Calculated properties

crystal	system	theory	remark	apparent activation energy relative to the separated reactants [eV]	ΔE‡ (from the adsorbed state) [eV]	adsorbed-product state energy with respect to the isolated reactants [eV]	ΔE_rxn (separated reactants → separated products) [eV]
amorphous SiO2 with 4.1 OH per nm²	reaction O-[C3H9Si]* + Hf(NO3)4 → O-Hf(NO3)3* + [C3H9Si]NO3 at a full inhibitor layer of (dimethylamino)trimethylsilane (bound by SiMe3(NMe2) + H* → SiC3H9* + C2H7N; 2.8 per nm²), less one molecule per cell,, 1.45 nm² cell	HSE06-D3(BJ)//r2SCAN+rVV10	not checked against measurements; one patch of a glass that a learned potential made; the slab has a lower form	1.26	2.09	-0.18	-0.04